DFT results

[WC] Nb2W3Al (R-3m): density of states N(E) averaged over approximately EF ± 0.2 eV = 0.528 states/eV per atom
[PBEsol] TlMgScCl6 (#149): volume = 28.0 Å³/atom
[PBEsol] Hg3SeTe2 (#119), -0.75% uniaxial strain along [100]: lowest q = 0 optical phonon frequency ν_opt (minus sign if imaginary) = 17.87 cm-1
[r2SCAN] aluminum arsenate (#216): electron band mass = 0.52 m0
[HSE06] HfZrWC2 (#160): computed E_gap = 0.00 eV
[LDA] Ga5P3Se3 (#25): electron band mass = 0.20 m0
[r2SCAN] CaMg2Te3 (#71): electron band mass = 0.37 m0
[PBEsol] BaW2Se6 (#12): incompressibility = 40 GPa
[r2SCAN] BeMgSn2Sb4 (#121): ΔHf = -0.11 eV per atom
[PBEsol] Mg4ZnS5 (R3m): computed E_gap = 2.62 eV
[vdW-DF2] PtCuAl2 (#139) (remark: without LO-TO splitting): top zone-centre optical mode = 250 cm-1
[PET-OMAD-S (machine-learned potential)] In2AsP (#123): volume = 21.5 Å³/atom
[SCAN] SrCu2Ga (#166): density of states N(E) averaged over approximately EF ± 0.2 eV = 0.430 states/eV per atom, Fermi velocity averaged over the Fermi surface = 6.829 10⁵ m/s
[optB88-vdW] Nb5Mn (#123): volume = 16.8 Å³/atom
[PET-OMAD-S (machine-learned potential)] Zr4SeS3 (#107): volume = 17.9 Å³/atom
[r2SCAN] SiCN2 (Pmn21): static dielectric constant κ = 7.8